CuAu-ordered GaAlAs₂ (space group P4̄m2), phosphorus incorporated on the gallium sublattice (P_Ga), alloy with an ordered atomic arrangement by HSE06 -> emission linewidth at 300 K for electron capture by the +2 charge state 0.25 eV
GaAlSb2 (space group P-4m2), Ru on Al's site, an ordered alloy by DD-RSH-CAM -> emission FWHM at 300 K for hole capture in charge state -1 0.21 eV
GaAl₃P₄ (space group P4̄3m), gold incorporated on the gallium sublattice (Au_Ga), alloy with an ordered atomic arrangement by DD-RSH-CAM -> emission FWHM at 300 K for hole capture in charge state -2 0.26 eV
Al₄Sb₃As (space group P4̄3m), iridium incorporated on the aluminum sublattice (Ir_Al), alloy with an ordered atomic arrangement by HSE06 (remark: a lower state may be missing) -> emission linewidth at 300 K for electron capture by the +1 charge state 0.20 eV
InAl₃P₄ (space group P4̄3m), manganese incorporated on the indium sublattice (Mn_In), alloy with an ordered atomic arrangement by DD-RSH-CAM (remark: a charge may not be stable; this method missed its lab check on levels) -> emission linewidth at 300 K for electron capture by the 0 charge state 0.24 eV
ferroelectric LiTaO₃, rhodium incorporated on the lithium sublattice (Rh_Li) by HSE06 (remark: a charge may not be stable) -> emission FWHM at 300 K for hole capture in charge state +1 0.79 eV
MgZn₃Se₄ (space group P4̄3m), bismuth incorporated on the zinc sublattice (Bi_Zn), alloy with an ordered atomic arrangement by DD-RSH-CAM (remark: a lower state may be missing) -> emission FWHM at 300 K for hole capture in charge state 0 0.49 eV